Computed values

tetragonal RuO$_2$ (ruthenium oxide) (P4$_2$/mnm, no. 136), F interstitial defect, another low-lying configuration, fluorine surrounded by 1 ruthenium and 6 oxygen atoms, 1.47 Å from the nearest oxygen position in the pristine host / RPBE on rescaled r2SCAN geometries (remark: not checked against measurements; run without spin, though r2SCAN would give the crystal moments) / ZPE-uncorrected site energy measured from the r2SCAN-preferred fluorine site (coordination of 3 Ru and 4 O, host oxygen displaced off the lattice sites): 0.11 eV
cubic CoSi (cobalt monosilicide) (P2$_1$3, no. 198), He interstitial defect, another low-energy site, He with 3 Si and 4 Co neighbors, 1.66 Å from the nearest ideal Si lattice position / r2SCAN+rVV10 on rescaled r2SCAN geometries (remark: not checked against measurements) / energy relative to the most stable r2SCAN site (He with 2 Co and 1 Si neighbors) excluding zero-point energy: 0.01 eV
cubic NiSi$_2$ (nickel disilicide) (Fm$\bar{3}$m, no. 225), H interstitial defect, another low-lying configuration, hydrogen surrounded by 1 nickel and 2 silicon atoms, 1.39 Å from the nearest silicon position in the pristine host / r2SCAN+rVV10 on rescaled r2SCAN geometries (remark: not checked against measurements) / energy relative to the most stable r2SCAN site (H with 8 Si and 6 Ni neighbors) excluding zero-point energy: 0.22 eV
trigonal Al$_3$Ni$_2$ (P$\bar{3}$m1, no. 164), B interstitial defect, alternative low-energy site, B kicks out a host Ni atom and occupies its site, coordinated by 8 Al and 3 Ni, 0.23 Å from the nearest ideal Ni position, with host Ni displaced off-lattice / RPBE on rescaled r2SCAN geometries (remark: not checked against measurements; the lowest interstitial has a host atom off its site, which may take a high barrier to reach) / ZPE-uncorrected site energy measured from the r2SCAN-preferred boron site (coordination of 8 Al and 3 Ni, host nickel displaced off the lattice sites): 0.04 eV
hexagonal TaB$_2$ (tantalum diboride) (P6/mmm, no. 191), C interstitial defect, another low-energy configuration, C with 2 neighboring B, 1.03 Å from the closest B site of the perfect crystal / PBEsol on rescaled r2SCAN geometries (remark: not checked against measurements; the real crystal is probably full of vacancies, unlike this ideal one) / energy above the r2SCAN most stable configuration, 2-fold B-coordinated C with host B shifted from its lattice positions, ZPE not included: 0.24 eV
tetragonal N$_3$Nb$_4$ (I4/mmm, no. 139), F interstitial defect, another low-energy site, F with 6 Nb and 12 N neighbors, 2.07 Å from the nearest ideal Nb lattice position / r2SCAN+rVV10 on rescaled r2SCAN geometries (remark: not checked against measurements; the lowest interstitial has a host atom off its site, which may take a high barrier to reach) / ZPE-uncorrected site energy measured from the r2SCAN-preferred fluorine site (coordination of 6 Nb and 6 N, host nitrogen displaced off the lattice sites): 0.15 eV
orthorhombic TiSi (titanium monosilicide) (Pnma, no. 62), I interstitial defect, alternative low-energy site, I kicks out a host Si atom and occupies its site, coordinated by 7 Ti and 4 Si, 0.10 Å from the nearest ideal Si position, with host Si displaced off-lattice / PBEsol on rescaled r2SCAN geometries (remark: not checked against measurements; the lowest interstitial has a host atom off its site, which may take a high barrier to reach; the small cell strains the interstitial, raising its energy) / ZPE-uncorrected site energy measured from the r2SCAN-preferred iodine site (coordination of 7 Ti and 4 Si, host silicon displaced off the lattice sites): 0.12 eV
tetragonal AlN$_2$Ti (I4$_1$/amd, no. 141), I interstitial defect, metastable kick-out configuration, I on an N site with that N pushed out, coordinated by 3 Al, 3 Ti and 11 N, N relaxed off-lattice, 0.10 Å from nearest ideal N site / r²SCAN (remark: not checked against measurements; the small cell strains the interstitial, raising its energy) / energy above the r2SCAN-preferred site, which has I next to 3 Al, 3 Ti and 11 N with host N pushed off the lattice sites, without zero-point energy: 0.17 eV
hexagonal TiB$_2$ (titanium diboride) (P6/mmm, no. 191), N interstitial defect, another low-energy configuration, N with 2 neighboring B, 1.10 Å from the closest B site of the perfect crystal / r²SCAN (remark: not checked against measurements) / energy above the r2SCAN most stable configuration, 2-fold B-coordinated N with host B shifted from its lattice positions, ZPE not included: 0.11 eV
cubic Ni$_3$Si (trinickel silicide) (Pm$\bar{3}$m, no. 221), I interstitial defect, another low site, I takes a site of Si and pushes that atom out, I next to 12 Ni, host Si/Ni displaced off the lattice sites, 0.02 Å from the nearest ideal Si site / PBEsol on rescaled r2SCAN geometries (remark: not checked against measurements; the lowest interstitial has a host atom off its site, which may take a high barrier to reach; the whole cell distorts with the interstitial, so it may depend much on the cell's size; the small cell strains the interstitial, raising its energy) / relative energy above the r2SCAN most stable site (I next to 12 Ni, host Ni/Si displaced off the lattice sites), without zero-point energy: 0.07 eV